Simulation summary

Au4WO5 [I4] was studied in r2SCAN+U, where its ΔEf equals -0.8 eV atom⁻¹. Within r2SCAN, La3Ni4P4 [Immm] is found to have a ΔEf of -1.2 eV atom⁻¹. Within PBEsol, Ir2Be3 [I4/mmm] is found to have a ΔEf of -0.6 eV atom⁻¹. Sc2HfO5 [C2/m] was studied in r2SCAN, where its ΔEf equals -3.7 eV atom⁻¹.